With GGA-PBE, we obtain for HfBaO₂S [P4/mmm, #123] (in the unit cell of PbHfO₂S) (remark: doubtful) a hole mass (harmonic mean over directions) of 1.524 m_e.